1. karelianite (V<sub>2</sub>O<sub>3</sub>), (10-14) surface: r²SCAN electron work function 4.35 eV [experimental value: V2O3 (R-3c): work function = 4.9 eV (photoemission spectroscopy)]
2. (110) RhBe surface (Pm-3m): r²SCAN electron work function 4.89 eV
3. (211) Gd<sub>3</sub>InN surface (Pm-3m): r²SCAN electron work function 2.69 eV
4. Ca2Pd2In (C2/c), (11-1) surface: r²SCAN electron work function 3.27 eV
5. Tb3Au3Ga8 (Immm), (100) surface: r²SCAN electron work function 4.27 eV
6. (211) GaAl<sub>3</sub> surface (Pm-3m): r2SCAN+rVV10 electron work function 4.30 eV
7. (015) Ni<sub>2</sub>Rh surface (Immm): r²SCAN electron work function 4.66 eV
8. (212) CrPd<sub>2</sub>Cu surface (P4/mmm): r²SCAN electron work function 4.47 eV